formula & space group & case & method & remark & result \\
\hline
a-HfO₂/a-SiO₂ between TiN(001) electrodes with 1.7 extra O atoms per nm² & - & O atom (bonded to 2 Si at 1.61 to 1.65 Å with an angle of 144°; 2.7 Å from the defect's centre; 4.7 Å into the amorphous SiO2 from the electrode's outer plane) at N on O's site (2.1 Å into the amorphous SiO2 from the electrode's outer plane) in a stack & LAK ΔSCF on r²SCAN geometries & atoms' shifts narrowly missed their lab check; one small model of the interface; the stack has a lower, rebuilt form & O 1s core-level shift relative to the same atom in the defect-free structure -0.42 eV \\
4H-SiC & P63mc & Ge on Si's site next to vanadium (V, which isn't a vacancy) on Si's site, 4H polytype, charge +1, on the Si site with 4 C at 1.89 to 1.90 Å and the Si site with 4 C at 1.88 to 1.89 Å & DFT (r2SCAN) & such values missed their lab check & silicon 2p initial-state chemical shift in binding energy, referenced to the perfect lattice and averaged over the 2 atoms in the lower-valued of 2 distinct sets lying 4.1 Å from the centre of the defect 0.26 eV; Si 2p BE(defective) − BE(pristine), initial state only, 2-atom mean for the higher-valued of 2 kinds of site at 4.1 Å from the defect centre 0.48 eV; initial-state C 1s core-level shift ΔEB with respect to the perfect crystal for the atom at 4.5 Å from the defect centre 0.47 eV; initial-state Si 2p core-level shift ΔEB with respect to the perfect crystal for the atom at 4.6 Å from the defect centre 0.47 eV \\
Si(100)-(2×1), with one H on each dimer atom & - & etch step Cl(g) → Cl (on its neighbour Si), with the surface's Si-Si parted (the first reaction of Cl• near the Si-Si back bond of (*Si)2(*SiH)SiCl), 1.18 nm² cell & r²SCAN+rVV10 & its electronic state is in doubt; the etchant has already bound at the start; the saddle may be that of another motion & Si-Cl separation at the saddle point (bond formed in the reaction) 2.59 Å; lower bound on ν‡, the imaginary frequency at the saddle point 154 cm^-1 \\
anatase titanium dioxide & I4₁/amd, No. 141 & vanadium at the Ti position, charge 0, spin 1/2, about Cs symmetry, nucleus: O with 1 V at 1.87 Å and 2 Ti at 1.97 to 1.98 Å, 1.87 Å from the atom with the most spin & r²SCAN on HSE06 geometries & in a test radical the isotropic part was over 25% off the all-electron value & ¹⁷O A_iso 2.51 MHz; anisotropic ¹⁷O hyperfine coupling constant b (A∥ = a + 2b) -3.70 MHz \\